Relaxed structures from a DFT study of Mo at the coincidence interface of Rh(111) with N-terminated TiN(111)

They can include metastable forms and reference structures, such as a clean host or a free molecule. Learned potentials proposed many of the starting structures, and made any amorphous part.

A slab (MoN52Rh95Ti39), relaxed in r2SCAN with the first 42 atoms held:
187
Lattice="10.7495 0 0 -5.3747 9.3093 0 0 0 32.72" pbc="T T F"
Ti 4.55 0.288 12.48
Ti 7.422 0.958 12.477
Ti -0.469 1.658 12.48
Ti 2.421 2.4 12.529
Ti 5.373 3.112 12.477
Ti 8.263 3.81 12.477
Ti 0.378 4.551 12.488
Ti 3.299 5.223 12.488
Ti 6.228 5.936 12.48
Ti -1.627 6.724 12.529
Ti 1.257 7.416 12.488
Ti 4.141 8.067 12.529
Ti -3.73 8.833 12.622
N 0.759 2.892 13.415
N 3.698 3.566 13.418
N -1.256 5.034 13.418
N 1.645 5.73 13.367
N 4.545 6.382 13.415
N -0.37 7.916 13.415
N 2.493 8.59 13.418
N 2.907 0.768 13.537
N 5.789 1.435 13.547
N 8.667 2.158 13.547
N 6.601 4.289 13.547
N -3.284 7.118 13.537
N 5.31 9.304 13.537
Rh 4.339 1.011 15.246
Rh 9.76 1.114 15.246
Rh 6.96 5.757 15.246
Rh 1.761 1.071 15.317
Rh 6.95 1.084 15.296
Rh 8.39 3.339 15.296
Rh 0.394 3.373 15.324
Rh 3.078 3.438 15.32
Rh 5.717 3.459 15.296
Rh -1.057 5.635 15.32
Rh 1.645 5.73 15.347
Rh 4.311 5.826 15.324
Rh -2.448 7.959 15.317
Rh 0.228 7.992 15.324
Rh 2.913 8.118 15.32
Rh 5.621 8.16 15.317
N 10.744 -0.001 6.518
N 2.882 0.715 6.518
N 5.777 1.433 6.506
N 8.676 2.148 6.506
N 0.817 2.861 6.508
N 3.711 3.579 6.507
N 6.607 4.301 6.506
N -1.251 5.017 6.507
N 1.645 5.73 6.5
N 4.543 6.448 6.508
N -3.316 7.166 6.518
N -0.426 7.881 6.508
N 2.475 8.595 6.507
Ti 9.091 0.48 7.276
Ti 1.231 1.195 7.286
Ti 4.124 1.907 7.276
Ti 7.02 2.627 7.265
Ti -0.835 3.346 7.268
Ti 2.057 4.058 7.265
Ti 4.95 4.774 7.268
Ti -2.906 5.494 7.276
Ti -0.009 6.209 7.265
Ti 2.887 6.923 7.265
Ti 5.779 7.639 7.286
Ti -2.075 8.356 7.286
Ti 0.821 9.07 7.268
N 4.533 0.24 8.817
N 7.434 0.955 8.805
N -0.419 1.667 8.817
N 2.467 2.384 8.817
N 5.364 3.104 8.804
N 8.261 3.822 8.805
N 0.406 4.534 8.805
N 3.3 5.255 8.805
N 6.196 5.974 8.817
N -1.664 6.691 8.817
N 1.229 7.401 8.805
N 4.132 8.115 8.817
N -3.73 8.833 8.833
Ti 5.792 1.431 9.93
Ti 8.669 2.162 9.93
Ti 0.806 2.869 9.93
Ti 3.711 3.556 9.934
Ti 6.597 4.288 9.931
Ti -1.271 5.028 9.934
Ti 1.644 5.73 9.909
Ti 4.541 6.434 9.93
Ti -0.414 7.887 9.93
Ti 2.494 8.605 9.934
Ti 10.748 0 9.968
Ti 2.88 0.712 9.969
Ti -3.319 7.17 9.968
N -0.842 3.339 11.146
N 2.056 4.056 11.125
N 4.96 4.772 11.145
N -0.011 6.211 11.125
N 2.889 6.924 11.125
N 0.817 9.08 11.145
N 9.083 0.484 11.16
N 1.233 1.186 11.186
N 4.132 1.912 11.161
N 7.019 2.627 11.16
N -2.905 5.486 11.16
N 5.786 7.645 11.185
N -2.084 8.358 11.186
Rh 0.306 0.336 17.489
Rh 3.021 0.28 17.483
Rh 5.676 0.286 17.489
Rh 8.351 0.324 17.485
Rh -1.028 2.634 17.485
Rh 1.682 2.634 17.502
Rh 4.361 2.631 17.489
Rh 7.02 2.628 17.511
Rh -2.395 4.931 17.49
Rh 0.309 4.949 17.509
Rh 2.992 4.965 17.51
Rh 5.667 4.964 17.487
Rh -1.054 7.249 17.505
Rh -3.759 7.267 17.482
Rh 1.639 7.281 17.509
Rh 4.311 7.314 17.502
Rh 0.305 1.846 19.681
Rh 3.002 1.853 19.67
Rh 5.677 1.852 19.685
Rh 8.358 1.858 19.662
Rh -1.043 4.177 19.685
Rh 1.648 4.173 19.697
Rh 4.336 4.179 19.69
Rh 7.021 4.181 19.686
Rh -2.392 6.509 19.69
Rh 0.299 6.51 19.696
Rh 2.996 6.512 19.697
Rh 5.681 6.501 19.661
Rh -3.73 8.836 19.684
Rh -1.048 8.838 19.681
Rh 1.649 8.839 19.685
Rh 4.339 8.839 19.692
Rh 1.636 1.072 21.897
Rh 4.334 1.076 21.894
Rh 7.028 1.08 21.896
Rh 9.722 1.076 21.895
Rh 0.303 3.406 21.886
Rh 2.992 3.4 21.896
Rh 5.68 3.403 21.899
Rh 8.366 3.403 21.897
Rh -1.044 5.73 21.896
Rh 1.652 5.731 21.896
Rh 4.336 5.732 21.893
Rh 7.017 5.734 21.894
Rh -2.385 8.06 21.89
Rh 0.308 8.064 21.893
Rh 2.994 8.063 21.89
Rh 5.677 8.073 21.896
Rh 2.963 0.301 24.068
Rh 5.679 0.304 24.067
Rh 8.396 0.304 24.068
Rh -1.026 2.609 24.067
Rh 1.633 2.605 24.068
Rh 4.328 2.624 24.074
Rh 7.028 2.626 24.075
Rh -2.389 4.958 24.068
Rh 0.302 4.952 24.07
Rh 2.993 4.954 24.071
Rh 5.676 4.963 24.073
Rh -3.745 7.309 24.068
Rh -1.046 7.289 24.065
Rh 1.654 7.288 24.07
Rh 4.347 7.307 24.067
Mo 0.306 0.304 24.155
Rh 0.305 1.844 26.243
Rh 5.682 1.85 26.217
Rh 2.991 1.85 26.232
Rh 8.372 1.852 26.233
Rh -1.041 4.189 26.217
Rh 1.653 4.188 26.215
Rh 4.334 4.183 26.216
Rh 7.03 4.182 26.218
Rh -2.377 6.502 26.214
Rh 0.306 6.509 26.212
Rh 2.988 6.502 26.216
Rh 5.68 6.513 26.232
Rh -3.735 8.841 26.242
Rh -1.028 8.835 26.215
Rh 1.642 8.836 26.217
Rh 4.345 8.842 26.244

A slab (MoN52Rh96Ti39), relaxed in r2SCAN with the first 42 atoms held:
188
Lattice="10.7495 0 0 -5.3747 9.3093 0 0 0 32.72" pbc="T T F"
Ti 4.55 0.288 12.48
Ti 7.422 0.958 12.477
Ti -0.469 1.658 12.48
Ti 2.421 2.4 12.529
Ti 5.373 3.112 12.477
Ti 8.263 3.81 12.477
Ti 0.378 4.551 12.488
Ti 3.299 5.223 12.488
Ti 6.228 5.936 12.48
Ti -1.627 6.724 12.529
Ti 1.257 7.416 12.488
Ti 4.141 8.067 12.529
Ti -3.73 8.833 12.622
N 0.759 2.892 13.415
N 3.698 3.566 13.418
N -1.256 5.034 13.418
N 1.645 5.73 13.367
N 4.545 6.382 13.415
N -0.37 7.916 13.415
N 2.493 8.59 13.418
N 2.907 0.768 13.537
N 5.789 1.435 13.547
N 8.667 2.158 13.547
N 6.601 4.289 13.547
N -3.284 7.118 13.537
N 5.31 9.304 13.537
Rh 4.339 1.011 15.246
Rh 9.76 1.114 15.246
Rh 6.96 5.757 15.246
Rh 1.761 1.071 15.317
Rh 6.95 1.084 15.296
Rh 8.39 3.339 15.296
Rh 0.394 3.373 15.324
Rh 3.078 3.438 15.32
Rh 5.717 3.459 15.296
Rh -1.057 5.635 15.32
Rh 1.645 5.73 15.347
Rh 4.311 5.826 15.324
Rh -2.448 7.959 15.317
Rh 0.228 7.992 15.324
Rh 2.913 8.118 15.32
Rh 5.621 8.16 15.317
Mo 7.019 2.627 5.46
N 5.825 1.483 6.298
N 8.607 2.165 6.299
N 6.626 4.233 6.298
N 10.724 0.002 6.505
N 2.894 0.732 6.505
N 0.792 2.865 6.492
N 3.727 3.576 6.499
N -1.262 5.004 6.499
N 1.645 5.73 6.476
N 4.553 6.424 6.492
N -3.308 7.147 6.505
N -0.41 7.902 6.492
N 2.47 8.611 6.499
Ti 9.111 0.428 7.329
Ti 1.227 1.197 7.303
Ti 4.069 1.915 7.329
Ti -0.798 3.375 7.318
Ti 2.048 4.066 7.28
Ti 4.906 4.792 7.318
Ti -2.871 5.538 7.329
Ti 0.002 6.213 7.279
Ti 2.884 6.912 7.28
Ti 5.78 7.635 7.303
Ti -2.072 8.359 7.303
Ti 0.826 9.024 7.318
Ti 7.02 2.627 7.796
N 0.408 4.527 8.742
N 3.305 5.261 8.742
N 1.221 7.403 8.742
N 4.548 0.254 8.763
N 7.435 0.947 8.793
N -0.438 1.673 8.763
N 2.472 2.38 8.756
N 5.357 3.107 8.793
N 8.267 3.826 8.794
N 6.2 5.954 8.763
N -1.67 6.689 8.756
N 4.133 8.121 8.756
N -3.73 8.833 8.792
Ti 0.836 2.856 9.934
Ti 1.644 5.73 9.905
Ti 4.538 6.467 9.933
Ti -0.44 7.867 9.933
Ti 0.007 0 9.974
Ti 2.876 0.705 9.974
Ti 5.762 1.411 9.992
Ti 8.701 2.146 9.992
Ti 3.755 3.555 9.95
Ti 6.595 4.324 9.992
Ti -1.294 4.99 9.95
Ti -3.323 7.177 9.974
Ti 2.473 8.645 9.95
N 2.047 4.061 11.11
N -0.001 6.216 11.11
N 2.889 6.913 11.11
N 9.09 0.468 11.174
N 1.237 1.187 11.181
N 4.115 1.914 11.174
N 7.02 2.627 11.18
N -0.825 3.343 11.156
N 4.948 4.785 11.155
N -2.895 5.499 11.174
N 5.783 7.649 11.18
N -2.086 8.354 11.181
N 0.812 9.063 11.156
Rh 0.304 0.335 17.484
Rh 3.019 0.28 17.484
Rh 5.675 0.287 17.487
Rh 8.348 0.323 17.488
Rh -1.029 2.632 17.488
Rh 1.682 2.632 17.504
Rh 4.361 2.63 17.488
Rh 7.02 2.627 17.511
Rh -2.398 4.929 17.488
Rh 0.308 4.947 17.508
Rh 2.992 4.963 17.508
Rh 5.666 4.963 17.487
Rh -1.056 7.247 17.503
Rh -3.761 7.266 17.484
Rh 1.636 7.281 17.508
Rh 4.31 7.312 17.504
Rh 0.302 1.846 19.677
Rh 2.99 1.846 19.688
Rh 5.675 1.85 19.679
Rh 8.364 1.851 19.679
Rh -1.045 4.178 19.683
Rh 1.646 4.174 19.695
Rh 4.335 4.177 19.683
Rh 7.019 4.179 19.679
Rh -2.391 6.507 19.688
Rh 0.297 6.508 19.694
Rh 2.992 6.509 19.695
Rh 5.68 6.509 19.677
Rh -3.73 8.833 19.68
Rh -1.047 8.835 19.677
Rh 1.645 8.836 19.683
Rh 4.335 8.836 19.688
Rh 1.646 1.076 21.891
Rh 4.336 1.073 21.888
Rh 7.022 1.077 21.892
Rh 9.709 1.079 21.888
Rh 0.301 3.406 21.887
Rh 2.991 3.401 21.891
Rh 5.677 3.4 21.891
Rh 8.362 3.403 21.892
Rh -1.043 5.73 21.89
Rh 1.646 5.73 21.891
Rh 4.331 5.727 21.887
Rh 7.018 5.729 21.888
Rh -2.385 8.057 21.89
Rh 0.306 8.057 21.888
Rh 2.99 8.059 21.891
Rh 5.676 8.057 21.89
Rh 0.302 0.301 24.068
Rh 2.988 0.298 24.068
Rh 5.676 0.298 24.069
Rh 8.365 0.3 24.07
Rh -1.043 2.628 24.069
Rh 1.643 2.626 24.068
Rh 4.331 2.624 24.069
Rh 7.019 2.627 24.07
Rh -2.389 4.956 24.069
Rh 0.299 4.955 24.073
Rh 2.988 4.952 24.073
Rh 5.674 4.954 24.068
Rh -3.732 7.282 24.068
Rh -1.043 7.283 24.068
Rh 1.646 7.282 24.073
Rh 4.332 7.281 24.068
Rh 0.303 1.851 26.221
Rh 2.992 1.85 26.222
Rh 5.679 1.852 26.223
Rh 8.365 1.852 26.223
Rh -1.041 4.178 26.223
Rh 1.648 4.177 26.222
Rh 4.336 4.178 26.223
Rh 7.022 4.177 26.223
Rh -2.385 6.505 26.221
Rh 0.303 6.506 26.222
Rh 2.992 6.506 26.222
Rh 5.679 6.505 26.222
Rh -3.727 8.833 26.221
Rh -1.039 8.833 26.221
Rh 1.648 8.834 26.224
Rh 4.335 8.834 26.222

A slab (MoN52Rh95Ti39), relaxed in r2SCAN with the first 42 atoms held:
187
Lattice="10.7495 0 0 -5.3747 9.3093 0 0 0 32.72" pbc="T T F"
Ti 4.55 0.288 12.48
Ti 7.422 0.958 12.477
Ti -0.469 1.658 12.48
Ti 2.421 2.4 12.529
Ti 5.373 3.112 12.477
Ti 8.263 3.81 12.477
Ti 0.378 4.551 12.488
Ti 3.299 5.223 12.488
Ti 6.228 5.936 12.48
Ti -1.627 6.724 12.529
Ti 1.257 7.416 12.488
Ti 4.141 8.067 12.529
Ti -3.73 8.833 12.622
N 0.759 2.892 13.415
N 3.698 3.566 13.418
N -1.256 5.034 13.418
N 1.645 5.73 13.367
N 4.545 6.382 13.415
N -0.37 7.916 13.415
N 2.493 8.59 13.418
N 2.907 0.768 13.537
N 5.789 1.435 13.547
N 8.667 2.158 13.547
N 6.601 4.289 13.547
N -3.284 7.118 13.537
N 5.31 9.304 13.537
Rh 4.339 1.011 15.246
Rh 9.76 1.114 15.246
Rh 6.96 5.757 15.246
Rh 1.761 1.071 15.317
Rh 6.95 1.084 15.296
Rh 8.39 3.339 15.296
Rh 0.394 3.373 15.324
Rh 3.078 3.438 15.32
Rh 5.717 3.459 15.296
Rh -1.057 5.635 15.32
Rh 1.645 5.73 15.347
Rh 4.311 5.826 15.324
Rh -2.448 7.959 15.317
Rh 0.228 7.992 15.324
Rh 2.913 8.118 15.32
Rh 5.621 8.16 15.317
N 10.744 -0.001 6.517
N 2.882 0.715 6.517
N 5.776 1.432 6.506
N 8.675 2.148 6.506
N 0.817 2.861 6.507
N 3.71 3.578 6.506
N 6.606 4.301 6.506
N -1.252 5.016 6.506
N 1.645 5.73 6.5
N 4.543 6.447 6.507
N -3.317 7.166 6.517
N -0.426 7.881 6.507
N 2.475 8.595 6.506
Ti 9.091 0.479 7.276
Ti 1.231 1.195 7.285
Ti 4.124 1.907 7.276
Ti 7.019 2.627 7.264
Ti -0.836 3.346 7.267
Ti 2.056 4.058 7.264
Ti 4.949 4.774 7.267
Ti -2.906 5.494 7.275
Ti -0.009 6.209 7.264
Ti 2.886 6.922 7.264
Ti 5.779 7.639 7.285
Ti -2.076 8.356 7.285
Ti 0.82 9.07 7.267
N 4.533 0.24 8.817
N 7.434 0.955 8.804
N -0.42 1.667 8.817
N 2.467 2.384 8.817
N 5.364 3.104 8.805
N 8.26 3.822 8.804
N 0.405 4.534 8.805
N 3.3 5.255 8.805
N 6.195 5.974 8.817
N -1.664 6.691 8.816
N 1.228 7.401 8.805
N 4.132 8.115 8.816
N -3.73 8.833 8.833
Ti 5.792 1.431 9.93
Ti 8.669 2.162 9.93
Ti 0.806 2.869 9.93
Ti 3.71 3.557 9.934
Ti 6.597 4.288 9.93
Ti -1.271 5.028 9.934
Ti 1.645 5.73 9.908
Ti 4.542 6.435 9.93
Ti -0.414 7.887 9.93
Ti 2.495 8.606 9.934
Ti 10.748 0 9.969
Ti 2.88 0.712 9.969
Ti -3.319 7.17 9.968
N -0.842 3.339 11.145
N 2.056 4.056 11.125
N 4.96 4.772 11.145
N -0.011 6.21 11.125
N 2.889 6.924 11.124
N 0.817 9.08 11.146
N 9.082 0.484 11.16
N 1.233 1.186 11.186
N 4.132 1.912 11.16
N 7.019 2.627 11.16
N -2.906 5.486 11.16
N 5.786 7.645 11.185
N -2.085 8.358 11.185
Rh 0.305 0.339 17.484
Rh 3.022 0.282 17.484
Rh 5.677 0.288 17.487
Rh 8.35 0.324 17.488
Rh -1.028 2.634 17.488
Rh 1.683 2.634 17.505
Rh 4.362 2.631 17.488
Rh 7.022 2.628 17.511
Rh -2.396 4.929 17.486
Rh 0.31 4.948 17.509
Rh 2.993 4.964 17.508
Rh 5.667 4.963 17.486
Rh -1.053 7.248 17.503
Rh -3.759 7.268 17.495
Rh 1.638 7.282 17.507
Rh 4.312 7.313 17.502
Rh 0.304 1.85 19.68
Rh 2.993 1.851 19.688
Rh 5.679 1.852 19.679
Rh 8.366 1.853 19.679
Rh -1.041 4.179 19.685
Rh 1.648 4.177 19.7
Rh 4.336 4.177 19.684
Rh 7.022 4.179 19.678
Rh -2.39 6.509 19.683
Rh 0.303 6.51 19.695
Rh 2.992 6.511 19.695
Rh 5.683 6.512 19.674
Rh -3.728 8.832 19.676
Rh -1.044 8.837 19.678
Rh 1.647 8.839 19.684
Rh 4.336 8.84 19.688
Rh 1.651 1.066 21.867
Rh 4.336 1.077 21.892
Rh 7.026 1.08 21.895
Rh 9.716 1.084 21.892
Rh 0.305 3.409 21.893
Rh 2.994 3.405 21.895
Rh 5.678 3.406 21.895
Rh 8.369 3.409 21.895
Rh -1.052 5.74 21.867
Rh 1.649 5.733 21.896
Rh 4.347 5.737 21.863
Rh 7.021 5.734 21.888
Rh -2.383 8.06 21.89
Rh 0.308 8.056 21.891
Rh 2.994 8.059 21.895
Rh 5.68 8.06 21.891
Rh 0.311 0.307 24.064
Rh 2.987 0.303 24.064
Rh 5.675 0.299 24.076
Rh 8.374 0.301 24.077
Rh -1.041 2.631 24.076
Rh 1.648 2.643 24.109
Rh 4.339 2.625 24.076
Rh 7.024 2.637 24.078
Rh 2.982 4.95 24.109
Rh -2.381 4.964 24.065
Rh 0.315 4.953 24.113
Rh 5.674 4.961 24.063
Rh -3.728 7.286 24.084
Rh -1.04 7.281 24.064
Rh 1.651 7.29 24.08
Rh 4.338 7.279 24.063
Rh 0.306 1.872 26.242
Rh 2.995 1.873 26.242
Rh 5.68 1.857 26.229
Rh 8.371 1.858 26.229
Rh -1.023 4.173 26.244
Mo 1.652 4.183 26.155
Rh 4.324 4.173 26.242
Rh 7.026 4.183 26.235
Rh -2.371 6.504 26.222
Rh 0.323 6.501 26.242
Rh 2.98 6.501 26.243
Rh 5.673 6.503 26.221
Rh -3.724 8.848 26.222
Rh -1.038 8.836 26.232
Rh 1.651 8.835 26.229
Rh 4.34 8.838 26.232

A slab (MoN52Rh95Ti39), relaxed in r2SCAN with the first 42 atoms held:
187
Lattice="10.7495 0 0 -5.3747 9.3093 0 0 0 32.72" pbc="T T F"
Ti 4.55 0.288 12.48
Ti 7.422 0.958 12.477
Ti -0.469 1.658 12.48
Ti 2.421 2.4 12.529
Ti 5.373 3.112 12.477
Ti 8.263 3.81 12.477
Ti 0.378 4.551 12.488
Ti 3.299 5.223 12.488
Ti 6.228 5.936 12.48
Ti -1.627 6.724 12.529
Ti 1.257 7.416 12.488
Ti 4.141 8.067 12.529
Ti -3.73 8.833 12.622
N 0.759 2.892 13.415
N 3.698 3.566 13.418
N -1.256 5.034 13.418
N 1.645 5.73 13.367
N 4.545 6.382 13.415
N -0.37 7.916 13.415
N 2.493 8.59 13.418
N 2.907 0.768 13.537
N 5.789 1.435 13.547
N 8.667 2.158 13.547
N 6.601 4.289 13.547
N -3.284 7.118 13.537
N 5.31 9.304 13.537
Rh 4.339 1.011 15.246
Rh 9.76 1.114 15.246
Rh 6.96 5.757 15.246
Rh 1.761 1.071 15.317
Rh 6.95 1.084 15.296
Rh 8.39 3.339 15.296
Rh 0.394 3.373 15.324
Rh 3.078 3.438 15.32
Rh 5.717 3.459 15.296
Rh -1.057 5.635 15.32
Rh 1.645 5.73 15.347
Rh 4.311 5.826 15.324
Rh -2.448 7.959 15.317
Rh 0.228 7.992 15.324
Rh 2.913 8.118 15.32
Rh 5.621 8.16 15.317
Mo 7.433 0.958 5.506
N 5.828 1.425 6.323
N 8.634 2.113 6.326
N 2.462 8.646 6.326
N 10.718 0.014 6.541
N 2.907 0.727 6.499
N 0.799 2.862 6.491
N 3.719 3.568 6.489
N 6.608 4.277 6.53
N -1.255 4.993 6.491
N 1.652 5.749 6.485
N 4.522 6.467 6.493
N -3.317 7.169 6.489
N -0.402 7.901 6.533
Ti 1.26 1.215 7.284
Ti 4.143 1.909 7.313
Ti -0.842 3.334 7.31
Ti 2.057 4.062 7.255
Ti 4.92 4.792 7.27
Ti -2.895 5.51 7.28
Ti -0.008 6.181 7.267
Ti 2.875 6.943 7.307
Ti 5.784 7.625 7.289
Ti -2.093 8.361 7.289
Ti 9.206 0.449 7.517
Ti 6.989 2.749 7.508
Ti 0.735 8.995 7.508
N 4.537 0.249 8.778
N 7.433 0.957 8.808
N -0.422 1.676 8.78
N 2.46 2.383 8.773
N 5.358 3.1 8.763
N 8.264 3.817 8.764
N 0.406 4.543 8.761
N 3.305 5.252 8.764
N 6.19 5.988 8.794
N -1.673 6.682 8.792
N 1.236 7.401 8.768
N 4.122 8.117 8.776
N -3.717 8.833 8.809
Ti 0.812 2.841 9.92
Ti 3.734 3.574 9.919
Ti 6.595 4.292 9.944
Ti -1.299 5.005 9.925
Ti 1.62 5.737 9.898
Ti 4.541 6.469 9.924
Ti -0.417 7.879 9.943
Ti 0.003 0.003 9.976
Ti 2.909 0.699 9.954
Ti 5.808 1.432 9.986
Ti 8.652 2.146 9.987
Ti -3.318 7.17 9.972
Ti 2.482 8.628 9.988
N -0.837 3.341 11.141
N 2.055 4.056 11.104
N 4.949 4.781 11.145
N -0.013 6.2 11.123
N 2.886 6.917 11.118
N 9.09 0.48 11.176
N 1.244 1.191 11.184
N 4.128 1.918 11.155
N 7.018 2.636 11.178
N -2.904 5.495 11.165
N 5.791 7.642 11.189
N -2.091 8.358 11.188
N 0.811 9.071 11.16
Rh 0.305 0.336 17.485
Rh 3.019 0.281 17.486
Rh 5.676 0.288 17.485
Rh 8.349 0.324 17.487
Rh -1.028 2.633 17.486
Rh 1.684 2.633 17.503
Rh 4.362 2.63 17.486
Rh 7.022 2.627 17.51
Rh -2.397 4.929 17.488
Rh 0.31 4.947 17.506
Rh 2.993 4.964 17.506
Rh 5.667 4.964 17.487
Rh -1.056 7.249 17.505
Rh -3.76 7.266 17.497
Rh 1.637 7.282 17.505
Rh 4.312 7.313 17.504
Rh 0.305 1.85 19.675
Rh 2.993 1.851 19.686
Rh 5.678 1.852 19.677
Rh 8.367 1.852 19.677
Rh -1.041 4.178 19.681
Rh 1.648 4.176 19.698
Rh 4.334 4.177 19.681
Rh 7.022 4.18 19.677
Rh -2.385 6.506 19.696
Rh 0.302 6.507 19.691
Rh 2.991 6.509 19.692
Rh 5.678 6.508 19.687
Rh -3.728 8.839 19.689
Rh -1.045 8.836 19.676
Rh 1.647 8.836 19.681
Rh 4.337 8.837 19.686
Rh 1.649 1.078 21.883
Rh 4.337 1.076 21.884
Rh 7.026 1.078 21.888
Rh 9.714 1.083 21.885
Rh 0.308 3.411 21.89
Rh 2.989 3.406 21.895
Rh 5.677 3.403 21.887
Rh 8.368 3.406 21.888
Rh -1.041 5.732 21.882
Rh 1.649 5.726 21.894
Rh 4.334 5.729 21.879
Rh 7.02 5.727 21.895
Rh -2.379 8.061 21.899
Rh 0.309 8.056 21.884
Rh 2.992 8.059 21.887
Rh 5.675 8.061 21.898
Rh 0.311 0.309 24.058
Rh 2.986 0.307 24.058
Rh 5.68 0.301 24.059
Rh 8.37 0.302 24.06
Rh -1.027 2.638 24.065
Rh 4.322 2.633 24.066
Rh 7.023 2.629 24.061
Rh 1.646 2.661 24.111
Rh 0.332 4.941 24.116
Rh 2.962 4.938 24.116
Rh -2.379 4.961 24.059
Rh 5.668 4.958 24.057
Rh -3.73 7.284 24.064
Rh -1.037 7.277 24.058
Rh 1.65 7.27 24.069
Rh 4.333 7.275 24.058
Rh 0.288 1.827 26.197
Rh 3.011 1.825 26.197
Rh 5.682 1.854 26.219
Rh 8.368 1.854 26.219
Rh -1.07 4.18 26.198
Rh 4.37 4.178 26.198
Rh 7.025 4.18 26.216
Rh -2.378 6.506 26.213
Rh 0.292 6.536 26.197
Rh 3.01 6.537 26.198
Rh 5.678 6.505 26.214
Rh -3.725 8.839 26.213
Rh -1.037 8.836 26.215
Rh 1.65 8.836 26.219
Rh 4.338 8.836 26.216
